First-principles data

1. Al1 Cu2 In1 O4 (C2/m), +1% strain along [100], no Poisson relaxation: PBE conduction-band effective mass 0.51 mₑ
2. O6 Pb1 Rb2 S1 Se1 (R3̄m): PBEsol conduction-band effective mass 0.47 mₑ
3. Ge1 N4 Sn2 (P2₁/m), uniaxial [001] strain of +2%: AM05 (remark: doubtful: the gap is so narrow that the bands may be inverted) conduction-band effective mass 0.11 mₑ
4. ordered Ge₀.₅Si₀.₅O₂ (I4̄): PW91 conduction-band effective mass 0.58 mₑ